1. RhRuSrGe2 (I-4m2, no. 119), 99Ru Mössbauer spectrum: r²SCAN Ru isomer shift relative to Ru metal -0.50 mm/s, e²qQ for Ru 0.14 mm/s, V_zz(Ru) 1.76 ×10²¹ V/m², Ru-site field-gradient asymmetry parameter 0.00
2. Zr2NiSrN4 (Cmcm, no. 63): r²SCAN (remark: metallic, and in good metals electrons carry most of the heat) bulk modulus divided by modulus of rigidity 1.71, longitudinal sound velocity v_L 7.09 km s⁻¹, shear sound velocity 4.06 km s⁻¹, average speed of sound 4.52 km s⁻¹, T_D 572 K, minimum phonon thermal conductivity 1.5 W/m·K
3. C30H38N6O2 (P-1, no. 2): HSE theoretical E_g (direct) 1.72 eV, theoretical E_g^SOC 1.66 eV
4. Ca10Pt7Ge3 (P63/mcm): r²SCAN color coordinate L* 78, a* coordinate in CIELAB color space 0.00, b* coordinate in CIELAB colour space 17, chroma C* 17
5. Mn2Cu3O8 (P-1, no. 2): r²SCAN ⟨μ_spin(Mn)⟩ including induced moments 1.72 μ_B
6. Sr2NiCu6Zn (C2/m): r²SCAN V_zz(Sr) 1.91 ×10²¹ V/m², Sr-site field-gradient asymmetry parameter 0.87, size of the Sr NMR quadrupolar coupling C_Q 14.1 MHz, highest zero-field quadrupole resonance frequency of the Sr nuclei 2.19 MHz, V_zz(Ni) -2.90 ×10²¹ V/m², Ni-site field-gradient asymmetry parameter 0.20
7. TlAgI2 (I4/mcm): r²SCAN E_g (r2SCAN, no SOC) 1.80 eV
8. AgPd2Zr2 (P4/mbm, no. 127): r²SCAN V_zz(Zr) -5.12 ×10²¹ V/m², Zr-site field-gradient asymmetry parameter 0.52, size of the Zr NMR quadrupolar coupling C_Q 21.8 MHz, highest zero-field quadrupole resonance frequency of the Zr nuclei 6.24 MHz, V_zz(Pd) 9.45 ×10²¹ V/m², Pd-site field-gradient asymmetry parameter 0.28
9. Rb-struvite (RbMgPO4·6H2O): r²SCAN+rVV10 ΔE_f -1.56 eV atom⁻¹
10. SnZnRhCo (F-43m, no. 216): r²SCAN mean net atomic charge of Co from Bader analysis -0.03 e, mean net atomic charge of Rh from Bader analysis -0.87 e, mean net atomic charge of Zn from Bader analysis 0.39 e, mean net atomic charge of Sn from Bader analysis 0.51 e
11. GaZn8 (I4/mmm, no. 139): r²SCAN Fermi-level DOS projected onto Zn 3d orbitals (per eV per Zn atom) 0.009, Fermi-level DOS projected onto Ga 4s orbitals (per eV per Ga atom) 0.067, Fermi-level DOS projected onto Ga 4p orbitals (per eV per Ga atom) 0.34
12. Sn2KI5 (I4/mcm, no. 140): HSE theoretical E_g (direct) 2.07 eV, theoretical E_g^SOC 1.86 eV, theoretical smallest direct gap including spin–orbit coupling (SOC) 1.90 eV
13. Fe8TiSc3 (R3m, no. 160): r²SCAN bulk modulus B 136 GPa
14. C8H4Cl2N2 (C2/c): r²SCAN+rVV10 formation energy relative to the convex hull 291 meV per atom, atomization energy per atom 5.20 eV atom⁻¹, density 1.76 g/cm^3
15. Cu2K4Cs2O5 (C2, no. 5): r²SCAN+U size of the Cu NMR quadrupolar coupling C_Q 16.6 MHz, highest zero-field quadrupole resonance frequency of the Cu nuclei 8.57 MHz
16. Ga2Ir2Ca (P4/nmm, no. 129): r²SCAN (remark: metallic, and in good metals electrons carry most of the heat) bulk modulus divided by modulus of rigidity 3.77, longitudinal sound velocity v_L 4.18 km s⁻¹, shear sound velocity 1.85 km s⁻¹, average speed of sound 2.09 km s⁻¹, T_D 237 K, minimum phonon thermal conductivity 0.63 W/m·K
17. Ca2IrC (P4/mmm): r²SCAN volume-normalized absorption cross section of a small nanosphere in water (400–700 nm) 22 μm²/μm³, volume-normalized absorption cross section of a small nanosphere in water (700–1350 nm) 11 μm²/μm³
18. Tl3SbBr6 (P4_2/m, no. 84): r²SCAN+rVV10 hole eff. mass (ab plane) 0.71 mₑ, m*_h,∥c 3.6 mₑ
19. CeCsPo2 (R-3m, no. 166): r²SCAN+rVV10 ⟨V_Bader⟩(Cs) 41.9 Å3, ⟨V_Bader⟩(Ce) 24.3 Å3, ⟨V_Bader⟩(Po) 56.0 Å3
20. lithium borohydride (LiBH4) (Ama2, no. 40): r²SCAN atomic volume 8.3 Å^3/atom
21. Ac2CuP2O (C2/m): r²SCAN shifted to the HSE06 gap long-wavelength limit of the optical refractive index n_∞ 3.27, ε_∞ 10.7, refractive index at 589 nm 3.14, long-wavelength Δn 0.540, Δn(589 nm) 0.405, direct absorption onset at α = 1 μm⁻¹ 0.68 eV
22. ZnSrBaS3 (Pnma, no. 62): r²SCAN+rVV10 m_e* along b 0.28 mₑ, electron effective mass along a 0.57 mₑ, electron effective mass along [001] 0.93 mₑ
23. Ti3Zn3O (Fd-3m): r²SCAN atomic volume 13.2 Å^3/atom
24. iridium monoboride (IrB) (P-6m2, no. 187): r²SCAN number of 5d electrons per iridium atom in filled states 7.8, normalized first moment of the occupied Ir 5d projected density of states about E_F -4.47 eV, number of 2p electrons per boron atom in filled states 2.4, normalized first moment of the occupied B 2p projected density of states about E_F -5.47 eV
25. ZrHfMg (P4/nmm, no. 129): r²SCAN Fermi-level DOS projected onto Hf 5d orbitals (per eV per Hf atom) 0.87, Fermi-level DOS projected onto Zr 4d orbitals (per eV per Zr atom) 1.07
26. Tl3FrBr8 (P-3m1, no. 164): r²SCAN+rVV10 effective mass of electrons 0.41 mₑ
27. Ba3Pd4Zn4 (I-43m): r²SCAN unscreened Drude plasma energy 3.26 eV, energy of the lowest plasmon mode 9.08 eV, solar absorptance of an opaque sample 43 %, luminous transmittance of a 10 nm thick film 37 %, mean imaginary dielectric constant ε₂ due to interband transitions at wavelengths of 800 to 2500 nm 31
28. TbO2H2Br (P2_1/m, no. 11): HSE (remark: 4f levels left out) theoretical E_g (direct) 5.21 eV
29. W2CrLi4SbO12 (P1, no. 1): r²SCAN+U Weiss constant θ -19 K
30. Sb3AsSe6 (P21/m): HSE theoretical E_g (direct) 0.56 eV, theoretical E_g^SOC 0.37 eV, theoretical smallest direct gap including spin–orbit coupling (SOC) 0.54 eV
31. rubidium germanium chloride (RbGeCl3) (P2_1/m, no. 11): r²SCAN+rVV10 ΔE_f -1.56 eV atom⁻¹
32. Pb2Sb2S5 (Pnma, no. 62): r²SCAN + spin-orbit coupling valence-band spin-splitting energy 0.00 meV, valence-band spin-splitting constant 0.00 eV Å, magnitude of the conduction-band spin splitting 0.00 meV, coefficient α of the linear-in-k spin splitting in the conduction band 0.00 eV Å